[HSE06-D3(BJ)//r²SCAN+rVV10] α-cristobalite SiO2(101) with 2.4 OSiMe3 and 2.4 OH per nm², etch step (*O)Si(CH3)3 + HCl(g) + H2O(g) → (*O)SiCl(CH3)2 + CH4(g) + H2O(g) (HCl replacing CH3, with H2O as the proton's relay), 1.63 nm² cell (remark: r2SCAN+rVV10 missed its lab check on barriers; a higher saddle may lie on the way): intrinsic activation energy (relative to the adsorbed reactant) = 2.44 eV, saddle-point energy relative to the separated reactants = 1.23 eV, energy barrier of the back reaction from the adsorbed products = 2.96 eV
[r2SCAN] amorphous oxide with a metal composition of In:Ga:Zn = 3:1:1, Ga atom (bonded to 4 O; 3.41 Å from the defect) at an O vacancy holding two H (charge +2; as one H on metal and a hydroxyl; the missing O was bonded to 1 In and 3 Zn; nearest metals In at 2.0 Å, Zn at 2.1 Å, Zn at 2.3 Å, Zn at 2.8 Å and Zn at 3.1 Å) (remark: not checked against measurements; a learned potential made the glass; without the cell's charged background, about 0.2 eV higher per unit of positive charge; with the core hole its sign may differ): initial-state Ga 1s core-level binding energy shift relative to the Ga average in the defect-free film = 0.08 eV, initial-state Ga 1s core-level binding energy shift relative to the same atom in the defect-free structure = -0.04 eV
[r²SCAN+rVV10 on rev-vdW-DF2 geometries] bare monoclinic HfO2(-111), ordered monolayer of the phosphonic acid C11H25O4P (R-PO(OH)2 → RPO3H* + H*, R = 11-hydroxyundecyl, H* on a surface anion) (remark: not checked against measurements; a small difference, which magnifies errors; at one density or more, a proton has passed between the heads, so the equation gives their average form; at one density or more, protons moved, so the layer isn't quite the equation's product): ΔE_rxn per additional molecule for a coverage change from 2.29 to 4.58 nm⁻² (exothermic if negative) = -3.0 eV
[a collision-limit estimate on ωB97M-V//PBE0-D3(BJ)] gas-phase reaction AlMe2(acac) → AlMe(acac) + Me, acac: acetylacetonato (remark: not checked against measurements): upper bound on log10(k∞/s⁻¹) at 200 °C = -23.6, upper bound on log10(k∞/s⁻¹) at 300 °C = -16.3, upper bound on log10(k∞/s⁻¹) at 400 °C = -11.1
[rev-vdW-DF2] Rh_6/α-Al2O3(0001) (clean surface), adsorption only, no surface reaction (remark: the same calculation in r2SCAN+rVV10 missed its lab check; the flat form isn't level): energy of the heaped or upright form less the flat-lying form = 0.20 eV
[PBEsol + defect scattering theory] OsAl [Pm-3m], off-center C on Al's site (remark: not checked against measurements; may not be converged with the cell's size; spin-orbit coupling would change it): dilute-limit defect resistivity per at.% = 4.70 μΩ cm per at.%
[HSE06] O vacancy with 2 neighboring O replaced by 2 N, near the a-Al2O3/a-InGaZnO4 interface, in the amorphous Al2O3, 1.2 Å away from interface 1 (remark: one site in one model; includes a wider rearrangement of the stack; a lower structure may be missing; the defect moves or rebonds away from this site; not checked against measurements): passivation reaction energy (negative if exothermic) exchanging atoms with N2 molecules and O2 molecules, Fermi level at mid-gap of amorphous InGaZnO4 = 9.44 eV
[HSE06 on r²SCAN+rVV10 geometries] unsupported (011) nanosheet comprising 8 cationic layers of orthorhombic Pca21-ZrO2, polar axis: c, biaxial strain: +1.5%, adsorbates: none, face labels: by as-cut polarization (remark: not checked against measurements): excess energy of the equally strained parent bulk over the zero-strain bulk monoclinic polymorph (P21/c) = 80.8 meV per cation
[r2SCAN] low-density amorphous InGaZnO4 (5.53 g/cm³), O atom (bonded to 2 In, 1 Ga and 1 Zn; 3.94 Å from the defect) at an O vacancy holding two H (charge +2; as one H on metal and a hydroxyl; the missing O was bonded to 2 In and 1 Zn; nearest metals In at 2.1 Å, In at 2.1 Å, Zn at 2.6 Å, Zn at 3.6 Å and Zn at 3.6 Å) (remark: such values missed their lab check; a learned potential made the glass; the sign means little, as η is near 1): NQCC C_Q for ¹⁷O = -2.57 MHz, EFG asymmetry parameter η = 0.94
[r²SCAN+rVV10] tetragonal (P42/nmc) HfO2 with Si on 6.25% of the cation sites, clamped to the polar phase's (001) plane at 0% biaxial strain, in its own lowest orientation, one quasi-random Hf30Si2O64 cell (remark: this method missed its lab check; the tetragonal cell is distorted, and is tetragonal only on average): energy relative to the polar orthorhombic Pca2_1 film = -15.0 meV per formula unit
[ωB97M-V//PBE0-D3(BJ)] gaseous Pd(iPrCp)2 (remark: a ground state's spin is unsure): energy of the singlet state above the triplet state = 2.9 kJ mol⁻¹
[HSE06 on r²SCAN geometries] amorphous ternary oxide containing indium and zinc in a mole ratio of 1 to 3, In atom (bonded to 6 O; to 5 O without the defect; 2.48 Å from the defect) at interstitial H (charge -1; as a hydroxyl; nearest metals Zn at 2.2 Å, Zn at 2.3 Å, In at 2.5 Å, In at 2.6 Å and In at 2.6 Å) (remark: such values missed their lab check, which had only other elements; a learned potential made the glass; it may ionize in a larger cell; metals trap two of the electrons, and in HSE06 such forms are almost never as stable as charge +1; includes a lasting rearrangement of the glass): QCC C_Q for In-115 = 280 MHz
[transition-state theory on rev-vdW-DF2//r²SCAN+rVV10] a-Ta2O5 with an OH site density of 4.7 sites/nm², reaction O-H* + MoO2Cl2 → O-MoOCl2(OH)* at a full inhibitor layer of trimethoxy(propyl)silane (bound by Si(nPr)(OMe)3 + H* → SiC5H13O2* + CH4O; 1.6 per nm²), 1.27 nm² supercell, gas pressure 10 Pa (remark: not checked against measurements; one patch of a glass that a learned potential made; the product can fall back, so it assumes a further step that takes 1 s; the slab has a lower form; with estimated vibrations): log10(net TOF / s⁻¹) at 250 °C, without competing reactions = -6.5, log10(net TOF / s⁻¹) at 400 °C, without competing reactions = -8.1, log10(net TOF / s⁻¹) at 550 °C, without competing reactions = -9.1
[rev-vdW-DF2] reaction chd* → cyclo[CH2CHCHCHCHCH]* + H* on Mo(110) precovered with 10.7 H per nm², 1.12 nm² cell, chd: 1,3-cyclohexadiene (remark: this method missed its lab check on clean surfaces' barriers): activation energy (Ea) relative to the adsorbed reactant state = 0.19 eV, change in transition-state energy from the clean surface, with both energies relative to the gas = 0.31 eV
[r²SCAN+rVV10] Sr5Ti4O13 in the Ruddlesden-Popper structure, (001) film clamped to the lattice of SrRuO3, space group Ccc2, the ideal Ruddlesden-Popper cell's axes a ≤ b (remark: not checked against measurements; functionals disagree on whether it's polar; its symmetry isn't settled): average polar shift of Ti in the a direction = 0.017 angstrom, average Ti polar off-centering along b = 0.017 angstrom, polar displacement parallel to c averaged over titanium sites = 0.000 angstrom
[r2SCAN] ordered Hf0.5Zr0.5O2 [Pc, no. 7], O-site C (C_O), polar orthorhombic phase, alternating Hf and Zr (001) planes, +2 charge state, 4-fold coordinated O site, C1 symmetry: interatomic distance d_C–O from the defect C, averaged over 2 adjacent O atoms = 1.485 angstrom, net μ_spin = 0 Bohr magnetons
[harmonic transition-state theory on optB88-vdW//rev-vdW-DF2] hydrogen transfer from adsorbed CH3NH2 to the Si-terminated TiSi(210) surface (b < c < a setting) to form adsorbed CH3NH (remark: the same calculation in rev-vdW-DF2 missed its lab check on barriers): log10 of the forward rate constant in s⁻¹ at 200 °C = 2.0, log10 of the forward rate constant in s⁻¹ at 300 °C = 3.9, log10 of the forward rate constant in s⁻¹ at 400 °C = 5.3, log10 of the reverse reaction rate per site in s⁻¹ at unit coverages and 300 °C = 5.7, log10 γ at 300 °C, γ = reaction probability per gas-surface collision = -1.0
[r²SCAN ΔSCF on r²SCAN+rVV10 geometries] O-precovered Ru(0001) (0.25 ML, hcp sites, 2×2), surface Ru atom (bonded to 9 Ru, and to O of the adsorbate; 1.2 Å below the adsorbate-free surface's top heavy atom) beside intact adsorbed tBuOH, adsorption density 0.99 nm⁻² (remark: its lab check passed, but had no case like this): Ru 3d5/2 binding energy (referenced to the Fermi level, calibrated to one measured line) = 279.68 eV, Ru 3d5/2 BE shift from the substrate signal = -0.31 eV, initial-state Ru 3d5/2 chemical shift referenced to the substrate signal = -0.26 eV, final-state relaxation term in BE(Ru 3d5/2) − BE(substrate Ru 3d5/2) = -0.05 eV
[binary-encounter-Bethe (BEB) theory on Hartree-Fock orbitals with an ωB97M-V threshold] gaseous CrOCl3, name: trichlorooxochromium (remark: not checked against measurements; its ionization threshold is unsure; Hartree-Fock's electronic state may differ from DFT's): total electron ionization (EI) cross-section maximum = 12.4 Å², electron ionization (EI) cross-section peak energy = 79 eV
[LAK with a full core hole on r²SCAN geometries] amorphous oxide with a metal composition of In:Ga:Zn = 1:1:4, O atom (neighbours Zn at 1.93 Å (which has 2 O), Zn at 2.05 Å (4 O), In at 2.14 Å (5 O), In at 2.15 Å (5 O); 3.14 Å from the defect) at an O vacancy (charge 0; the missing O was bonded to 1 In and 3 Zn; nearest metals Zn at 1.5 Å, Zn at 1.7 Å, Zn at 1.8 Å, In at 2.3 Å and Zn at 3.3 Å), 1 eV broadening applied, energy calibrant: measured ZnO peak (remark: such values missed their lab check; a learned potential made the glass): oxygen K-edge photoabsorption onset (defined by σ reaching 0.25 Mb) = 531.48 eV, center of mass of the O K-edge XAS spectrum between 528 and 548 eV = 538.69 eV, location of the 1st of 3 maxima in the O K-edge absorption cross-section = 533.6 eV, O K-edge NEXAFS peak energy (2nd peak out of 3) = 538.5 eV, O K-edge XANES peak position (peak 3 of 3) = 545.5 eV
[HISS] oxygen vacancy (V_O) close to the interface between amorphous Al2O3 and amorphous InGa3Zn2O8, 1.7 Å into the amorphous InGa3Zn2O8 from interface 2, total charge +2, reaction: H in the O vacancy + H on a nearby anion → the vacancy + H2 (remark: one path at one site in one model; an end point may not be fully relaxed; may include a change elsewhere in the stack; not checked against measurements): reverse energy barrier = 0.98 eV
[r2SCAN] Σ99 (557)[1-10] symmetric tilt grain boundary in rock-salt MgO (remark: not checked against measurements): separation energy = 3.15 J/m2
[r²SCAN+rVV10] 4H-SiC(0001), with one OH on each top Si atom, reaction O-H* + MoO2Cl2 → O-MoO2Cl* + HCl (first ligand exchange), surface supercell of 0.98 nm² (remark: this method missed its lab check on barriers; a higher saddle may lie on the way; on the hexagonally stacked one of this polytype's two terraces): activation barrier from the adsorbed state = 0.70 eV, ΔETS with reactants at infinite separation as reference = 0.25 eV, reverse barrier height with respect to the products in their adsorbed state = 0.91 eV, overall barrier height, largest energy difference between any state and a later, higher one, counting desorption = 0.70 eV
[r²SCAN+rVV10] clean (110) facet of W, NH3 adsorbed on a full inhibitor layer of bis(dimethylamino)dimethylsilane (bound by SiMe2(NMe2)2 → SiC4H12N* + C2H6N*; 1.3 per nm²), supercell area of 1.48 nm²: change in the cell's dipole moment on adsorption (positive if its positive end points outward) = 0.14 e Å, adsorption-induced work function change = -0.17 eV, ΔZPE for adsorption = 0.14 eV
[ωB97M-V//ωB97X-D3(BJ)] reaction CoI2(g) → CoI(g) + I(g) (remark: not checked against measurements; includes a large, rough spin-orbit shift): bond cleavage energy at 0 K = 2.74 eV
[PW6B95-D3(BJ)//ωB97X-D3(BJ)] gas-phase reaction HfCpCl3 + SiF(OSiH3)3 → HfCpCl2F + SiCl(OSiH3)3, second reactant: a molecular model of a fluoride; surface modeled: silica (remark: not checked against measurements): ΔH_rxn at 298 K = 38.5 kJ mol⁻¹
[PBEsol ΔSCF on r²SCAN+rVV10 geometries] bare Cu(111), Hf atom (bonded to 4 I, and to 4 Cu of the surface) of intact adsorbed HfI4, coverage 1.14 per nm² (remark: not checked against measurements; less sure for a transition metal in a compound): Hf 4f7/2 CLS relative to Hf coordinated to 4 I in an isolated HfI4 molecule, with the pre-adsorption surface work function added = -2.39 eV
[ωB97M-V//ωB97X-D3(BJ)] gaseous SnCl3(py), name: trichloro(pyridine)tin (remark: not checked against measurements): AIE = 6.38 eV
[harmonic transition-state theory on RPBE//rev-vdW-DF2] loss of one H atom from adsorbed CH3C(C)CH3 to the surface, forming CH3C(C)CH2* and H*, on Si-terminated Mo5Si3(110): log10 of the forward rate constant in s⁻¹ at 200 °C = 3.2, log10 of the forward rate constant in s⁻¹ at 300 °C = 5.0, log10 of the forward rate constant in s⁻¹ at 400 °C = 6.2, log10 of the reverse reaction rate per site in s⁻¹ at unit coverages and 300 °C = 5.8
[PBEsol ΔSCF on HSE06 geometries] Al2O3/GaN(0001) stack, O atom (bonded to 4 Al at 1.79 to 2.09 Å; 4.9 Å into the amorphous Al2O3 from the interface at the Ga face (0001) of GaN) in a stack (remark: atoms' shifts narrowly missed their lab check; one small model of the interface; the glass has partly ordered): O 1s binding energy shift relative to the average inside the amorphous Al2O3 = 0.24 eV, O 1s BE shift due to initial-state effects, relative to the average BE inside the a-Al2O3 layer = 0.26 eV, electronic relaxation contribution to the O 1s BE shift from the average over interior oxygen atoms of the amorphous Al2O3 = -0.02 eV
[HSE06] GeLuRh [Pnma, no. 62], r²SCAN geometry, b < a < c setting: ballistic-limit conductance per cross-sectional area, current crossing the (111) plane = 0.299 ×10¹⁵ S/m²
[r²SCAN+rVV10] HCl on hydroxylated bixbyite In2O3(111) with 3.4 bridging OH per nm², molecular adsorption, coverage 0.56 nm⁻² (remark: at best metastable, as a reacted form is lower in r2SCAN+rVV10): closest nonbonded contact between adsorbate Cl and surface O = 2.96 angstrom, largest adsorption-induced change in Cl-H bond length = 0.007 angstrom